r2SCAN meta-GGA run on ordered Mg0.4Cd0.6S0.8Se0.2 (I-4m2) finished: lowest zone-centre optic mode frequency (negative when imaginary) = 45.02 cm-1
DFT (PBEsol) run on GeZrO3 (Pm-3m) finished: median optical excitation energy = 4.402 eV
DFT-LDA run on FePd6Cu (P4/mmm) finished: electronic DOS in a window of about ±0.2 eV centered on the Fermi energy = 1.012 states/eV per atom, spin polarization near the Fermi level = -19.27 %, Hill shear modulus = 75.05 GPa, Young's modulus (Voigt–Reuss–Hill average) = 202.1 GPa, elastic constant C11 = 280.9 GPa, elastic constant C12 = 186.5 GPa
DFT (PBEsol) run on CuZn2AlTe4 (Fmm2) finished: mean atomic volume = 27.3 Å^3/atom
DFT (PBEsol) run on GaAsO4 (P21/c) (remark: doubtful) finished: ε_s = 15.9
MACE-MPA-0 (machine-learned potential) run on Cd6SSeTe4 (P3m1) finished: compression modulus = 36 GPa
HSE06 hybrid DFT run on Co3CuN (Pm-3m) finished: formation energy per atom = -0.05 eV/atom
DFT (PBEsol) run on NaIn2Br3 (Immm), Imm2-ordered finished: mean atomic volume = 31.6 Å^3/atom
DFT (PBEsol) run on Au12Zn3Cu (Im-3m), -2.4% (001) biaxial strain finished: strain energy = 4.898 meV atom⁻¹, mean in-plane stress σ_∥ (positive = tensile) = -2.483 GPa
PET-OMat-S (machine-learned potential) run on Be4ZnTe5 (R-3m) finished: lowest zone-centre optic mode frequency (negative when imaginary) = -94.11 cm-1
r²SCAN+SOC run on Cu2ZnGaTe4 (I-4) (remark: doubtful: it includes the strain energy of another functional's geometry) finished: formation energy per atom = -0.32 eV/atom
MS2 run on Sc2YAlO6 (R-3) (remark: doubtful: it includes the strain energy of another functional's geometry) finished: formation energy per atom = -3.49 eV/atom